First-principles data

Calculations on a nickel atom occupying a gallium lattice site in α-GaN (charge -1, spin 1, about C1 symmetry, nucleus: Ni with 4 N at 2.01 to 2.03 Å, part of the defect and with the most spin) with DD-PBE0 on HSE06 geometries (remark: transition-metal guests' couplings missed their lab check; the orbital term is left out, and may be large) yield a ⁶¹Ni anisotropic hyperfine coupling (A∥ − A_iso)/2 of 13.5 MHz.

Calculations on a nickel atom occupying a gallium lattice site in monoclinic Ga2O3 (charge 0, spin 1/2, on the Ga site with 6 O at a mean 2.00 Å, about C1 symmetry, nucleus: Ni with 6 O at 1.89 to 2.12 Å, part of the defect and with the most spin) with DD-PBE0 on HSE06 geometries (remark: transition-metal guests' couplings missed their lab check; the orbital term is left out, and may be large) yield a ⁶¹Ni anisotropic hyperfine coupling (A∥ − A_iso)/2 of -72.6 MHz.

With HSE06, we obtain for a nickel atom occupying an indium lattice site in bixbyite In2O3 (charge 0, spin 1/2, on the In site with 6 O at a mean 2.18 Å, about Ci symmetry, nucleus: Ni with 6 O at 1.96 to 2.18 Å, part of the defect and with the most spin) (remark: transition-metal guests' couplings missed their lab check; the orbital term is left out, and may be large) a ⁶¹Ni anisotropic hyperfine coupling (A∥ − A_iso)/2 of -65.1 MHz.

Calculations on interstitial Ni in monoclinic HfO2 (P21/c) (charge +3, spin 1/2, about C1 symmetry, nucleus: Ni with 4 O at 1.83 Å and 2 Hf at 2.56 to 2.61 Å, part of the defect and with the most spin) with r²SCAN on HSE06 geometries (remark: transition-metal guests' couplings missed their lab check; the orbital term is left out, and may be large) yield a ⁶¹Ni anisotropic hyperfine coupling (A∥ − A_iso)/2 of -57.7 MHz.